First-principles data

crystal & space group & case & theory & remark & result \\
\hline
amorphous InGaZnO4 with 6.9 OH/nm² & - & band of the torsion of OH bonded to Sn (one mode per cell) at the reacting site after the step O-SnMe3* + H2O → O-SnMe2(OH)* + CH4 (earlier: SnMe4 binds at O-H and loses Me as CH4), 1.2 nm² cell & r2SCAN+rVV10 & such values missed their lab check in r2SCAN+rVV10; one small patch, and a learned potential made the glass; the product may have lower forms; less sure, as it couples to atoms that were held & harm. freq. 716 cm⁻¹; harmonic frequency with H replaced by D 517 cm⁻¹ \\
α-cristobalite SiO2(101) with 4.9 single silanols per nm² & - & band of the O-H stretch of OH bonded to Ta (one mode per cell) at the reacting site after the step Ta-O-H* + HfCl4 → Ta-O-HfCl3* + HCl (earlier: TaCl5 binds at O-H and loses Cl as HCl, then H2O replaces the grafted group's Cl with OH, releasing HCl (four times)), 1.6 nm² cell & r2SCAN+rVV10 & such values missed their lab check in r2SCAN+rVV10; the product may have lower forms & harm. freq. 3832 cm⁻¹; anharmonic frequency (Morse estimate) 3648 cm⁻¹; harmonic frequency with H replaced by D 2792 cm⁻¹ \\
β-Si3N4(0001) covered with NH2 (6.0 nm⁻²) and NH (6.0 nm⁻²) & - & band of the symmetric N-H stretch of weakly hydrogen-bonded NH2 bonded to Si (one mode per cell) at the reacting site after the step N-H* + RuCp2 → N-Ru(C5H5)* + CpH, 1.5 nm² cell & HSE06-D3(BJ) & such values missed their lab check in r2SCAN+rVV10; the product may have lower forms & harm. freq. 3527 cm⁻¹ \\
Ge(100)-(2×1), with one SH and one H on each dimer, and every SH on the same side of the row & - & band of the rock of CH3 bonded to Si (mixed with the antisymmetric Si-C stretch of CH3 bonded to Si; bend of SH bonded to Ge; the 2nd highest in wavenumber of 3 such; 2 modes per cell) at the reacting site after the step S-H* + SiMe3(NMe2) → S-SiMe3* + HNMe2, 1.3 nm² cell & DFT-PBEsol & the product may have lower forms & intensity-weighted band centre (harmonic) 735 cm⁻¹ \\
hydroxylated (-111) face of monoclinic-phase HfO2 with singly coordinated OH at 2.3 nm⁻² and bridging OH at 2.3 nm⁻² & - & band of the Hf-O stretch of O bonded to Hf and Mo (mixed with the antisymmetric Hf-O stretch of O bonded to three Hf and Mo; the higher in wavenumber of 2 such; 2 modes per cell) at the reacting site after the step O-H* + O-MoO2Cl* → (O)2MoO2* + HCl (earlier: MoO2Cl2 binds at O-H and loses Cl as HCl), 1.3 nm² cell & r2SCAN+rVV10 & such values missed their lab check in r2SCAN+rVV10; other bonds also changed, which the equation doesn't show; the product may have lower forms; less sure, as it couples to atoms that were held & intensity-weighted band centre (harmonic) 533 cm⁻¹; harmonic frequency with H replaced by D 533 cm⁻¹ \\
bare Ru(0001) & - & band of the antisymmetric N-C stretch of CH3 bonded to N (mixed with the rock of CH3 bonded to N; one mode per cell) at the reacting site before the step NMe2* → NMe* + CH3* (earlier: NMe2 is adsorbed alone), 1.0 nm² cell & rev-vdW-DF2 & such values missed their lab check in r2SCAN+rVV10 & harm. freq. 1105 cm⁻¹ \\
wurtzite beryllium oxide & - & Be-site vacancy paired with H in an interstitial position, charge -1, Cs symmetry, local vibrational mode: the 2nd highest of 3, a bend or wag of H across its bond to O & RPBE at r2SCAN's lattice & may lie within the host's longitudinal optical band & harm. freq. 1096 cm⁻¹ \\
2H-tungsten diselenide & - & substitutional N impurity at the Se site, 2H polytype, at the measured lattice, charge 0, C3v symmetry, local vibrational mode: the 2nd highest of 3, 2-fold degenerate & DFT-PBEsol & - & harm. freq. 583 cm⁻¹ \\
Si0.5Ge0.5(100), with OH on each dimer's Si and H on its Ge, on alternate sides of the row & - & band of the bend of OH bonded to Si (mixed with the Si-O stretch of OH bonded to Si; motion of the slab's own bonds; one mode per cell) at the reacting site before the step O-H* + Hf(NMe2)4 → O-Hf(NMe2)3* + HNMe2, 1.2 nm² cell & r2SCAN+rVV10 & one random arrangement of the alloy & harm. freq. 892 cm⁻¹ \\
adsorbate-free Mo(110) & - & band of the twist of CH2 bonded to C and Ru (mixed with the rock of CH2 bonded to C and Ru; the higher in wavenumber of 2 such; one mode per cell) at the reacting site after the step Ru(dmbd)(CO)3 → Ru(dmbd)(CO)2* + CO* (dmbd = 2,3-dimethylbutadiene), 1.1 nm² cell & DFT-PBEsol & such values missed their lab check in r2SCAN+rVV10; the product may have lower forms & harm. freq. 773 cm⁻¹ \\
adsorbate-free W(110) & - & band of the Ru-C stretch of C bonded to O, Ru and two W (mixed with the symmetric W-C stretch of C bonded to O, Ru and two W; the higher in wavenumber of 2 such; one mode per cell) at the reacting site after the step Ru(dmbd)(CO)3 → Ru(dmbd)(CO)2* + CO* (dmbd = 2,3-dimethylbutadiene), 1.1 nm² cell & rev-vdW-DF2 & such values missed their lab check in r2SCAN+rVV10; the product may have lower forms & harm. freq. 546 cm⁻¹ \\
wurtzite GaN & P63mc & Si on Ga's site next to interstitial N, charge +1, Cs symmetry, local vibrational mode: the highest of 11, mainly a stretch of N-N & DFT (r2SCAN) & - & harm. freq. 1279 cm⁻¹; harmonic LVM frequency (defect nitrogen as ¹⁵N instead of ¹⁴N) 1255 cm⁻¹; harmonic vibrational wavenumber after ¹⁴N → ¹⁵N isotopic substitution of one N atom 1.35 Å from the defect's N 1261 cm⁻¹ \\